First-principles data

BaLu2As2 [I4/mmm, no. 139] by HSE06 (remark: without LO-TO splitting) -> highest zone-center phonon 176 cm⁻¹
Zr2ZnIn [Pmmm, no. 47] by WC -> density of states within about 0.2 eV of the Fermi level 0.758 states/eV per atom, mean Fermi velocity 3.488 10⁵ m/s
CsRb2InBrCl3 [Pm] by r2SCAN+rVV10 (remark: doubtful: the cell and its end members may not have kept one structure) -> energy of mixing from CsRb2InBr4 and CsRb2InCl4 in the P2/m structure 5.074 meV/atom
GaAl3N4 [R-3m], -3% biaxial strain in the (0001) plane, other dimensions held by PBEsol -> energy relative to the unstrained cell 36.48 meV/atom, mean in-plane stress, positive in tension -24.18 GPa
anosovite-type Ta3N5, (010) in-plane biaxial strain of +2.25% by r²SCAN -> longest distance from N to its first shell of neighbours 2.261 Å, strain normal to the (010) plane -1.802 %
SiO2 [Ibam, no. 72], -1.2% [100] uniaxial strain by non-SCC DFTB (tight binding) -> energy relative to the unstrained cell 0.277 meV/atom, uniaxial stress, positive in tension -0.573 GPa
HfTiNS [P-3m1, no. 164] by PBEsol -> elastic constant C33 335.6 GPa, elastic constant C44 147.4 GPa, Poisson's ratio (Hill average) 0.253, longitudinal speed of sound in a polycrystal 6.297 km/s, transverse speed of sound in a polycrystal 3.622 km/s, elastic Debye temperature 510.0 K
InGa2P3 [Cmc21, no. 36], (100) in-plane biaxial strain of +1.2% by PBEsol -> volume 22 Å³ per atom